Computed values

Calculations on Mg2OsRuO8 [P2, #3] with SOGGA yield a density of states within about 0.4 eV of the Fermi energy of 0.504 states/eV per atom, a spin polarisation of the electronic states near the Fermi level of 0.70 % and a max. atomic spin moment ms of 1.272 μB.

Calculations on Mo substituting for Ir (site 2 of 2) in TaIr [Pmma] (1 in 12) with r2SCAN (remark: doubtful: the cell, or its vacuum, may be too small for this result) yield a density of states within about 0.4 eV of the Fermi energy of 0.681 states/eV per atom.

Calculations on a neutral Al-on-In antisite (site 2 of 4) in In2Al2N3As [Pm] (32-atom cell) with MS0 yield a density of states within about 0.4 eV of the Fermi energy of 0.109 states/eV per atom.

With r2SCAN+SOC, we obtain for B replacing C (site 4 of 6) in Ta4NbV3C8 [Pmm2, #25] (1 out of 16) a density of states within about 0.4 eV of the Fermi energy of 0.398 states/eV per atom.